{"compound": "beta-Sn", "space_group": "I41/amd", "system": "(110) surface, 10.5 Å film", "method": "DFT (PBEsol)", "remark": "doubtful: it includes the strain energy of another functional's geometry", "surface energy [J m⁻²]": 0.59, "experiment": "Sn (I41/amd): mean surface energy 0.685 J/m² (in Sn vapour, wire stretching)"}
{"compound": "Sn₂S₃Se", "space_group": "P3m1", "system": "N atom occupying a S lattice site (N(S)) (site 1 of 3), 1 out of 12", "method": "PBE+D3(BJ)", "unit cell dimension a [Å]": 3.692, "cell parameter along the c axis [Å]": 11.57, "mean distance between the dopant and its 3 nearest neighbours [Å]": 2.226, "per-atom volume change ΔV/V0 [%]": -2.157}
{"compound": "Co2HfSi2", "space_group": "I4/mmm", "system": "(100) surface, 3.7 Å film", "method": "DFT (r2SCAN)", "density of states N(E) averaged over approximately EF ± 0.2 eV [states/eV per atom]": 0.737}
{"compound": "GeSSe", "space_group": "P3m1", "system": "neutral S on the Se site (S(Se)) (site 1 of 2), 24-atom supercell, referenced to the pure elements", "method": "LAK", "remark": "doubtful: it includes the strain energy of another functional's geometry", "formation enthalpy [eV]": -0.48}
{"compound": "Si3GeO8", "space_group": "C2", "system": "neutral Ge-on-Si antisite (site 1 of 2), 24-atom cell", "method": "DFT (PBE)", "average outward breathing displacement of the defect's nearest neighbours [Å]": 0.123, "maximum change in position of a host atom [Å]": 0.179}
{"compound": "HfZr2Se6", "space_group": "P-31m", "system": "sheet, 2 layers", "method": "r2SCAN+rVV10", "calculated direct band gap [eV]": 1.410}
{"compound": "Si2CGe", "space_group": "P3m1", "method": "DFT (PBEsol)", "atomic volume [Å^3/atom]": 15.1}
{"compound": "CdHgZnTe3", "space_group": "Imm2", "method": "DFT (PBEsol)", "remark": "doubtful: the gap is so narrow that the bands may be inverted", "me* [m_e]": 0.02}
{"compound": "fully lithiated graphite (LiC₆)", "system": "(101̄0) slab, slab thickness = 7.5 Å", "method": "DFT (PBE)", "vacuum work function [eV]": 5.56}
{"compound": "Fe₃Al", "space_group": "Fm3̄m", "method": "DFT (PBE)", "density of states N(E) averaged over approximately EF ± 0.4 eV [states/eV per atom]": 0.907, "spin polarisation near the Fermi level [%]": -39.68, "highest spin moment of any atom [μ_B]": 2.416, "experiment": "ordered moment 2.14 μB (ordered bcc, for Fe, Fe site with eight Fe neighbours)"}
{"compound": "Os₂P₂NCl", "space_group": "Pc", "method": "hybrid DFT (HSE06)", "calculated direct band gap [eV]": 1.237}
{"compound": "S", "space_group": "C2", "method": "PBE+D3(BJ)", "unit cell dimension a [Å]": 7.497, "length of lattice vector b [Å]": 4.325, "cell parameter along the c axis [Å]": 4.411, "crystal density [g/cm³]": 2.233, "average nearest-neighbor distance ⟨dNN⟩ [Å]": 2.077, "average distance d_avg from S to the 2 nearest atoms [Å]": 2.077, "experiment": "S (Fddd): density 2.05 g/cm³ (293 K)"}